Simulation summary

r2SCANh gives CuCd4O5 in I4/m (remark: the magnetic order is undecided) a net magnetic moment of 0.0 μB per atom. r2SCAN+U predicts that monoclinic CuMg<sub>9</sub>O<sub>10</sub> in C2/m, no. 12 has a calculated band gap of 1.7 eV. the RPA on formation and cohesion (on r2SCAN's orbitals) predicts that monoclinic ordered Zr<sub>0.5</sub>Ti<sub>0.5</sub>O<sub>2</sub> in P2/c, no. 13 has a cohesive energy by the RPA of 6.77 eV per atom. r2SCAN+U predicts that monoclinic ZnWO<sub>3</sub> in C2/c, no. 15 has a largest atomic moment of 0.96 μB, a magnetisation of 0.00 T and a lead of parallel spins over the best other order of -9 meV per magnetic atom. r2SCAN+rVV10 gives Cu2HgSn2O4 in P1 a formation energy of -1.2 eV per atom. DFT (r2SCAN) predicts that tetragonal ThMn<sub>2</sub>Ge<sub>2</sub> in I4/mmm, no. 139 has a bulk modulus of 98 GPa. DFT (r2SCAN) predicts that a (101)-oriented surface of tetragonal YNb<sub>2</sub>Al<sub>4</sub> in I4/mmm, no. 139 has a work function of 4.5 eV. r2SCAN+U predicts that monoclinic Lu<sub>5</sub>Cu<sub>3</sub>O<sub>12</sub> in Pc, no. 7 has a density of 8.42 g/cm³ and an energy above competing phases of 74 meV/atom. r2SCAN+rVV10 predicts that a (102)-oriented surface of monoclinic ZrSe<sub>2</sub>S in P2<sub>1</sub>/m, no. 11 has a surface energy of 0.3 J/m². DFT (r2SCAN) predicts that InHf3N5 in C2/m has a calculated band gap of 1.1 eV. DFT (r2SCAN) gives hexagonal Ti<sub>2</sub>Mn<sub>3</sub>Fe in P6<sub>3</sub>/mmc, no. 194 a bulk modulus of 124 GPa. DFT (r2SCAN) gives triclinic BaRuI<sub>6</sub> in P-1, no. 2 a density of 4.77 g/cm³, an energy above competing phases of 37 meV/atom and a cohesive energy of 2.81 eV/atom.